DFT results

1. orthorhombic TaMoIr2Co4 (Amm2): AM05 net spin moment 0.1 μB per atom
2. tetragonal Zn2InAs2 (I4/mmm): r²SCAN atomic volume 21 Å³/atom